Relaxed structures from a DFT study of interstitial Li at the C core of the Lomer edge dislocation in SiC (F-43m)

They can include metastable forms and reference structures, such as a clean host or a free molecule. Learned potentials proposed many of the starting structures, and made any amorphous part.

The defect in the dipole's cell (C280LiSi280, charge +1), relaxed in r2SCAN:
561
Lattice="15.3561 -15.482 -1.5404 15.3562 15.482 1.5401 0 0 12.3218" pbc="T T T"
Si 15.317 -13.82 -0.001
C 13.918 -12.652 0
C 16.968 -12.726 0
Si 15.748 -9.397 0
Si 18.827 -9.445 0
Si 12.74 -9.316 -0.001
Si 9.73 -9.202 -0.002
C 20.431 -8.355 -0.001
C 14.278 -8.264 0
C 17.314 -8.305 0
C 8.187 -8.194 0
C 11.272 -8.206 -0.001
Si 6.649 -5.16 0
Si 9.726 -5.16 0
Si 12.734 -5.071 0
Si 15.73 -4.989 0
Si 18.817 -4.951 -0.001
Si 21.964 -4.883 -0.001
Si 25.124 -4.883 -0.001
C 8.187 -4.177 0
C 5.178 -4.059 0
C 11.197 -4.059 0
C 14.164 -3.906 0
C 17.214 -3.861 0
C 20.338 -3.792 -0.001
C 26.75 -3.793 -0.001
C 23.544 -3.691 0.001
Si 7.038 -1.04 0
Si 9.337 -1.039 0
Si 4.178 -0.678 0
Si 12.197 -0.678 0
Si 1.127 -0.584 0
Si 15.247 -0.584 0
Si 18.35 -0.516 -0.001
Si 28.738 -0.516 -0.001
Si 21.543 -0.363 -0.006
Si 25.545 -0.363 -0.006
C 15.068 -14.907 1.54
Si 14.077 -11.562 1.539
Si 17.124 -11.633 1.54
C 18.759 -10.562 1.54
C 15.665 -10.49 1.54
C 12.681 -10.372 1.539
Si 8.187 -7.181 1.54
Si 11.273 -7.184 1.54
Si 14.287 -7.195 1.54
Si 17.324 -7.194 1.54
Si 20.432 -7.209 1.539
Si 23.544 -7.214 1.539
C 6.64 -6.176 1.54
C 9.735 -6.176 1.54
C 12.778 -6.118 1.54
C 15.788 -6.082 1.54
C 18.867 -6.076 1.54
C 21.987 -6.04 1.538
Si 8.187 -3.174 1.54
Si 5.251 -3.016 1.54
Si 11.124 -3.016 1.54
Si 14.039 -2.822 1.54
Si 17.092 -2.76 1.539
Si 20.247 -2.672 1.536
Si 26.841 -2.672 1.536
Si 23.544 -2.539 1.538
C 6.771 -2.048 1.54
C 9.603 -2.048 1.54
C 3.929 -1.759 1.54
C 12.445 -1.759 1.54
C 15.464 -1.671 1.54
C 18.556 -1.612 1.54
C 28.531 -1.612 1.54
C 21.762 -1.479 1.536
C 25.326 -1.479 1.536
Si 6.234 1.434 1.54
Si 10.141 1.434 1.54
Si 3.049 1.596 1.54
Si 13.326 1.596 1.54
Si 16.414 1.662 1.539
Si 19.431 1.763 1.534
Si 27.656 1.763 1.534
Si 22.252 2.092 1.531
Si 24.836 2.091 1.531
C 8.188 2.407 1.54
C 4.779 2.654 1.54
C 11.596 2.654 1.54
C 14.763 2.756 1.54
C 17.813 2.829 1.54
C 20.699 3.047 1.541
C 26.388 3.048 1.541
C 23.544 3.321 1.543
Si 6.622 5.942 1.54
Si 9.753 5.942 1.54
Si 12.904 6.037 1.54
Si 15.983 6.085 1.54
Si 18.991 6.166 1.539
Si 22.001 6.28 1.538
C 8.188 7.109 1.54
C 11.3 7.127 1.54
C 14.417 7.176 1.54
C 17.453 7.218 1.54
C 20.459 7.276 1.54
Si 18.997 10.411 1.54
Si 12.914 10.531 1.54
Si 16.001 10.492 1.54
C 14.517 11.621 1.54
C 17.567 11.575 1.54
Si 21.496 -0.359 3.05
Si 25.592 -0.359 3.05
Si 15.318 -13.82 3.08
C 13.918 -12.653 3.08
C 16.968 -12.726 3.08
Si 15.748 -9.397 3.08
Si 18.827 -9.445 3.08
Si 12.74 -9.316 3.08
Si 9.731 -9.202 3.081
C 20.431 -8.356 3.08
C 14.278 -8.264 3.08
C 17.314 -8.305 3.08
C 8.187 -8.195 3.081
C 11.272 -8.206 3.081
Si 6.649 -5.16 3.08
Si 9.726 -5.16 3.08
Si 12.734 -5.071 3.08
Si 15.73 -4.99 3.08
Si 18.817 -4.951 3.081
Si 21.958 -4.896 3.077
Si 25.13 -4.896 3.077
C 8.187 -4.177 3.08
C 5.178 -4.059 3.08
C 11.197 -4.059 3.08
C 14.165 -3.906 3.08
C 17.215 -3.86 3.08
C 20.341 -3.79 3.081
C 26.747 -3.79 3.081
C 23.544 -3.713 3.07
Si 7.038 -1.04 3.08
Si 9.337 -1.039 3.081
Si 4.178 -0.678 3.08
Si 12.197 -0.678 3.08
Si 1.129 -0.584 3.08
Si 15.246 -0.584 3.08
Si 18.342 -0.517 3.079
Si 28.745 -0.517 3.079
C 5.896 0.376 3.08
C 10.479 0.376 3.081
C 2.798 0.514 3.081
C 13.577 0.514 3.08
C 16.663 0.575 3.08
C 19.753 0.674 3.078
C 27.335 0.675 3.078
C 22.711 1.074 3.086
C 24.376 1.074 3.086
Si 8.188 3.574 3.08
Si 4.907 3.759 3.08
Si 11.468 3.759 3.08
Si 14.607 3.849 3.08
Si 17.654 3.92 3.08
Si 20.603 4.11 3.076
Si 26.484 4.11 3.076
Si 23.544 4.301 3.075
C 6.596 4.781 3.08
C 9.779 4.781 3.08
C 12.972 4.919 3.08
C 16.066 4.992 3.081
C 19.05 5.11 3.079
C 22.011 5.272 3.079
C 25.076 5.273 3.079
Si 11.299 8.273 3.079
Si 14.407 8.288 3.081
Si 17.444 8.287 3.08
Si 20.458 8.298 3.08
C 9.744 9.442 3.078
C 12.864 9.406 3.081
C 15.943 9.4 3.08
C 18.952 9.364 3.08
Si 14.64 12.722 3.08
Si 17.692 12.66 3.08
C 16.267 13.811 3.08
C 15.068 -14.907 4.621
Si 14.077 -11.562 4.622
Si 17.124 -11.633 4.621
C 18.759 -10.562 4.621
C 15.665 -10.49 4.621
C 12.681 -10.372 4.622
Si 8.187 -7.181 4.621
Si 11.273 -7.184 4.621
Si 14.287 -7.195 4.621
Si 17.324 -7.194 4.621
Si 20.432 -7.21 4.621
Si 23.544 -7.216 4.621
C 6.64 -6.176 4.621
C 9.735 -6.176 4.621
C 12.778 -6.118 4.621
C 15.788 -6.082 4.621
C 18.867 -6.076 4.621
C 21.987 -6.041 4.621
Si 8.187 -3.174 4.621
Si 5.251 -3.016 4.621
Si 11.124 -3.016 4.621
Si 14.04 -2.822 4.621
Si 17.093 -2.761 4.621
Si 20.249 -2.671 4.621
Si 26.838 -2.671 4.621
Si 23.544 -2.63 4.621
C 6.771 -2.049 4.621
C 9.604 -2.048 4.621
C 3.929 -1.759 4.621
C 12.446 -1.759 4.621
C 15.465 -1.671 4.621
C 18.56 -1.61 4.621
C 28.528 -1.611 4.621
C 21.773 -1.463 4.621
C 25.314 -1.463 4.621
Li 23.543 -0.145 4.62
Si 6.234 1.434 4.621
Si 10.141 1.434 4.621
Si 3.049 1.596 4.621
Si 13.326 1.596 4.621
Si 16.413 1.661 4.621
Si 19.429 1.763 4.621
Si 27.659 1.763 4.621
Si 22.241 2.128 4.621
Si 24.847 2.128 4.621
C 8.188 2.407 4.621
C 4.779 2.654 4.621
C 11.596 2.654 4.621
C 14.763 2.756 4.621
C 17.813 2.829 4.621
C 20.688 3.058 4.621
C 26.399 3.058 4.621
C 23.544 3.338 4.621
Si 6.621 5.941 4.62
Si 9.754 5.941 4.621
Si 12.904 6.036 4.621
Si 15.983 6.085 4.621
Si 18.991 6.166 4.621
Si 22.001 6.28 4.621
C 8.188 7.108 4.62
C 11.3 7.126 4.62
C 14.417 7.176 4.621
C 17.453 7.218 4.621
C 20.459 7.276 4.621
Si 18.996 10.411 4.621
Si 12.914 10.53 4.621
Si 16.001 10.492 4.621
C 14.516 11.621 4.621
C 17.566 11.575 4.621
Si 15.317 -13.82 6.162
C 13.918 -12.652 6.161
C 16.968 -12.726 6.161
Si 15.748 -9.397 6.161
Si 18.827 -9.445 6.161
Si 12.74 -9.316 6.162
Si 9.73 -9.202 6.163
C 20.431 -8.356 6.161
C 14.278 -8.264 6.161
C 17.314 -8.305 6.161
C 8.187 -8.194 6.161
C 11.272 -8.206 6.162
Si 6.649 -5.16 6.161
Si 9.726 -5.16 6.161
Si 12.734 -5.071 6.161
Si 15.73 -4.99 6.161
Si 18.817 -4.951 6.161
Si 21.958 -4.896 6.165
Si 25.13 -4.896 6.165
C 8.187 -4.177 6.161
C 5.178 -4.059 6.161
C 11.197 -4.059 6.161
C 14.165 -3.906 6.161
C 17.215 -3.86 6.161
C 20.341 -3.79 6.161
C 26.747 -3.79 6.161
C 23.544 -3.713 6.171
Si 7.038 -1.04 6.161
Si 9.337 -1.039 6.161
Si 4.178 -0.678 6.161
Si 12.197 -0.678 6.161
Si 1.129 -0.584 6.161
Si 15.246 -0.584 6.161
Si 18.342 -0.517 6.163
Si 28.745 -0.517 6.163
Si 21.496 -0.358 6.191
Si 25.592 -0.359 6.191
C 5.896 0.376 6.161
C 10.479 0.376 6.161
C 2.798 0.514 6.161
C 13.577 0.514 6.161
C 16.663 0.575 6.161
C 19.753 0.675 6.163
C 27.335 0.675 6.163
C 22.711 1.074 6.155
C 24.376 1.074 6.155
Si 8.188 3.574 6.161
Si 4.907 3.759 6.161
Si 11.468 3.759 6.161
Si 14.607 3.849 6.161
Si 17.654 3.919 6.162
Si 20.603 4.11 6.166
Si 26.484 4.11 6.166
Si 23.544 4.301 6.166
C 6.596 4.781 6.161
C 9.779 4.781 6.161
C 12.972 4.919 6.161
C 16.066 4.992 6.161
C 19.05 5.11 6.162
C 22.011 5.272 6.162
C 25.076 5.273 6.162
Si 11.3 8.272 6.161
Si 14.408 8.287 6.161
Si 17.444 8.287 6.161
Si 20.458 8.298 6.161
C 9.744 9.441 6.161
C 12.864 9.406 6.161
C 15.943 9.399 6.161
C 18.953 9.364 6.161
Si 14.638 12.721 6.161
Si 17.691 12.66 6.161
C 16.266 13.811 6.161
C 15.067 -14.907 7.701
Si 14.076 -11.563 7.702
Si 17.124 -11.633 7.701
C 18.759 -10.562 7.701
C 15.665 -10.49 7.701
C 12.678 -10.374 7.701
Si 8.187 -7.181 7.702
Si 11.273 -7.184 7.702
Si 14.287 -7.195 7.702
Si 17.324 -7.194 7.701
Si 20.432 -7.209 7.702
Si 23.544 -7.214 7.702
C 6.64 -6.176 7.701
C 9.735 -6.176 7.701
C 12.778 -6.118 7.701
C 15.788 -6.082 7.701
C 18.867 -6.075 7.701
C 21.987 -6.04 7.704
Si 8.187 -3.174 7.701
Si 5.251 -3.016 7.701
Si 11.124 -3.016 7.701
Si 14.039 -2.822 7.701
Si 17.092 -2.76 7.702
Si 20.247 -2.672 7.705
Si 26.841 -2.672 7.705
Si 23.544 -2.539 7.703
C 6.771 -2.048 7.701
C 9.603 -2.048 7.701
C 3.929 -1.759 7.701
C 12.445 -1.758 7.701
C 15.464 -1.671 7.701
C 18.556 -1.612 7.701
C 28.531 -1.612 7.701
C 21.761 -1.479 7.705
C 25.326 -1.479 7.705
Si 6.234 1.434 7.701
Si 10.141 1.434 7.701
Si 3.049 1.596 7.701
Si 13.326 1.596 7.701
Si 16.414 1.662 7.702
Si 19.431 1.763 7.708
Si 27.657 1.763 7.708
Si 22.252 2.091 7.71
Si 24.836 2.091 7.71
C 8.188 2.407 7.701
C 4.779 2.654 7.701
C 11.596 2.654 7.701
C 14.763 2.756 7.701
C 17.813 2.829 7.702
C 20.699 3.047 7.7
C 26.388 3.047 7.7
C 23.544 3.321 7.698
Si 6.621 5.941 7.701
Si 9.754 5.941 7.702
Si 12.904 6.036 7.702
Si 15.983 6.085 7.702
Si 18.991 6.166 7.703
Si 22.001 6.28 7.703
C 8.188 7.108 7.702
C 11.3 7.126 7.702
C 14.417 7.176 7.701
C 17.453 7.218 7.702
C 20.459 7.276 7.702
Si 18.997 10.411 7.701
Si 12.914 10.53 7.701
Si 16.001 10.492 7.701
C 14.516 11.621 7.701
C 17.566 11.575 7.701
Si 15.316 -13.82 9.241
C 13.917 -12.653 9.241
C 16.968 -12.726 9.241
Si 15.748 -9.397 9.241
Si 18.827 -9.445 9.242
Si 12.738 -9.318 9.241
Si 9.729 -9.205 9.241
C 20.431 -8.355 9.242
C 14.277 -8.265 9.241
C 17.314 -8.305 9.241
C 8.187 -8.195 9.241
C 11.271 -8.208 9.241
Si 6.649 -5.16 9.241
Si 9.726 -5.16 9.241
Si 12.734 -5.071 9.241
Si 15.73 -4.989 9.242
Si 18.817 -4.951 9.242
Si 21.964 -4.883 9.242
Si 25.124 -4.883 9.242
C 8.187 -4.176 9.241
C 5.178 -4.058 9.241
C 11.197 -4.058 9.241
C 14.164 -3.906 9.241
C 17.214 -3.861 9.241
C 20.338 -3.792 9.242
C 26.75 -3.793 9.242
C 23.544 -3.691 9.24
Si 7.038 -1.04 9.241
Si 9.337 -1.039 9.242
Si 4.178 -0.678 9.242
Si 12.197 -0.678 9.242
Si 1.127 -0.584 9.242
Si 15.247 -0.584 9.242
Si 18.35 -0.516 9.243
Si 28.738 -0.516 9.243
Si 21.543 -0.363 9.247
Si 25.544 -0.363 9.247
C 5.896 0.376 9.241
C 10.479 0.376 9.242
C 2.798 0.514 9.242
C 13.577 0.514 9.241
C 16.664 0.575 9.242
C 19.759 0.673 9.242
C 27.329 0.673 9.242
C 22.725 1.066 9.24
C 24.362 1.066 9.24
Si 8.188 3.574 9.242
Si 4.907 3.759 9.242
Si 11.468 3.759 9.242
Si 14.607 3.849 9.242
Si 17.655 3.919 9.242
Si 20.607 4.103 9.243
Si 26.48 4.103 9.243
Si 23.544 4.29 9.243
C 6.596 4.781 9.242
C 9.779 4.781 9.242
C 12.972 4.919 9.242
C 16.066 4.992 9.241
C 19.053 5.107 9.241
C 22.013 5.269 9.241
C 25.074 5.269 9.241
Si 11.299 8.273 9.243
Si 14.407 8.288 9.241
Si 17.444 8.287 9.242
Si 20.458 8.298 9.242
C 9.744 9.442 9.244
C 12.864 9.406 9.241
C 15.943 9.4 9.242
C 18.953 9.364 9.242
Si 14.64 12.722 9.242
Si 17.692 12.66 9.242
C 16.267 13.811 9.241
C 15.067 -14.907 10.781
Si 14.076 -11.563 10.781
Si 17.124 -11.633 10.781
C 18.759 -10.562 10.782
C 15.665 -10.49 10.782
C 12.678 -10.374 10.782
Si 8.187 -7.181 10.781
Si 11.273 -7.184 10.781
Si 14.287 -7.195 10.781
Si 17.324 -7.194 10.781
Si 20.433 -7.207 10.782
Si 23.544 -7.211 10.782
C 6.64 -6.176 10.781
C 9.734 -6.176 10.781
C 12.778 -6.118 10.781
C 15.788 -6.082 10.781
C 18.867 -6.076 10.782
C 21.989 -6.036 10.782
Si 8.187 -3.174 10.782
Si 5.251 -3.016 10.782
Si 11.124 -3.016 10.782
Si 14.039 -2.822 10.782
Si 17.093 -2.76 10.782
Si 20.251 -2.668 10.782
Si 26.836 -2.668 10.782
Si 23.544 -2.537 10.782
C 6.771 -2.048 10.782
C 9.603 -2.048 10.782
C 3.929 -1.759 10.782
C 12.445 -1.758 10.782
C 15.464 -1.671 10.782
C 18.558 -1.612 10.782
C 28.529 -1.612 10.781
C 21.769 -1.48 10.782
C 25.318 -1.48 10.782
Si 6.234 1.434 10.782
Si 10.141 1.434 10.782
Si 3.048 1.597 10.782
Si 13.327 1.596 10.782
Si 16.415 1.662 10.782
Si 19.434 1.76 10.782
Si 27.653 1.76 10.781
Si 22.253 2.087 10.781
Si 24.834 2.087 10.781
C 8.188 2.407 10.782
C 4.779 2.654 10.782
C 11.596 2.654 10.782
C 14.763 2.756 10.782
C 17.814 2.829 10.782
C 20.7 3.047 10.782
C 26.387 3.047 10.781
C 23.544 3.321 10.781
Si 6.622 5.942 10.782
Si 9.753 5.942 10.782
Si 12.904 6.037 10.782
Si 15.983 6.085 10.782
Si 18.993 6.164 10.782
Si 22.002 6.277 10.782
C 8.188 7.109 10.782
C 11.3 7.127 10.782
C 14.417 7.176 10.782
C 17.454 7.217 10.782
C 20.46 7.274 10.782
Si 18.997 10.411 10.782
Si 12.914 10.531 10.782
Si 16.001 10.492 10.782
C 14.517 11.621 10.782
C 17.566 11.576 10.782
C 5.896 0.376 12.322
C 10.479 0.376 12.322
C 2.798 0.514 12.322
C 13.577 0.514 12.322
C 16.664 0.575 12.322
C 19.759 0.673 12.321
C 27.329 0.673 12.321
C 22.725 1.066 12.323
C 24.362 1.066 12.323
Si 8.188 3.574 12.322
Si 4.907 3.759 12.322
Si 11.468 3.759 12.322
Si 14.607 3.849 12.322
Si 17.655 3.919 12.321
Si 20.607 4.103 12.32
Si 26.48 4.103 12.32
Si 23.544 4.29 12.32
C 6.596 4.781 12.322
C 9.779 4.781 12.322
C 12.972 4.919 12.322
C 16.066 4.992 12.322
C 19.053 5.108 12.322
C 22.013 5.269 12.322
C 25.074 5.269 12.322
Si 11.298 8.275 12.322
Si 14.407 8.287 12.322
Si 17.444 8.287 12.321
Si 20.458 8.297 12.321
C 9.743 9.446 12.322
C 12.865 9.405 12.322
C 15.943 9.399 12.322
C 18.953 9.364 12.322
Si 14.638 12.722 12.322
Si 17.692 12.66 12.322
C 16.267 13.811 12.322
